formula  case  method  remark  oxygen–silicon bond length [angstrom]  O–Hf bond length to the adsorbate [angstrom]
hydroxylated α-cristobalite SiO2(101) (single silanols, 4.9 OH/nm²)  surface O atom (bonded to Si, and to Hf of the adsorbate; 0.3 Å below the adsorbate-free surface's top heavy atom) beside the adsorbed product of the step O-Hf(NEtMe)3* → O-Hf(NEtMe)(NMeCHMe)* + HNEtMe (earlier: Hf(NEtMe)4 binds at O-H and loses NEtMe as HNEtMe), θ = 0.61 nm⁻²  r2SCAN+rVV10  the product may have lower forms  1.59  2.00